harmonic transition-state theory on optB88-vdW//rev-vdW-DF2 predicts that N2H4* → NH2NH* + H* on ethylbenzene-precovered Mo(321) (1.2 molecules/nm²) (1.67 nm² cell, PhEt: ethylbenzene) (remark: the same calculation in rev-vdW-DF2 missed its lab check on clean surfaces' barriers; any barrier to entering the layer is left out) has a log10 of the probability of reaction per impinging gas molecule at 300 °C, provided the layer does not block it of 0.0.